DFT results

Rb2KCu3As2 (space group R-3m)
functional: r2SCAN+D3(BJ)
remark: doubtful: it includes the strain energy of another functional's geometry
ΔEf: -0.33 eV/atom